First-principles data

Pca2_1 HfO₂ (001) slab in vacuum (12 cation layers), polarization along c, 1 OH⁻ adsorbed on the positive surface and 1 H⁺ on the negative surface per 26 Å² cell / r2SCAN+rVV10 (remark: not checked against measurements) / spacing between cation layers 7 and 8 (counted from the polarization's positive face): 2.513 Å / spacing between cation layers 8 and 9 (counted from the polarization's positive face): 2.514 Å / spacing between cation layers 9 and 10 (counted from the polarization's positive face): 2.512 Å / spacing between cation layers 10 and 11 (counted from the polarization's positive face): 2.529 Å / spacing between cation layers 11 and 12 (counted from the polarization's positive face): 2.487 Å
substrate-free ZrO₂ film 16 cation layers thick, cut parallel to the (100) plane of the tetragonal P42/nmc crystal, indices defined for lattice constants 3.6, 3.6, 5.2 Å, nothing adsorbed / r2SCAN+rVV10 (remark: not checked against measurements) / spacing between cation layers 7 and 8 (counted from the surface, mean of both faces): 1.731 Å / spacing between cation layers 8 and 9 (counted from the surface, mean of both faces): 1.854 Å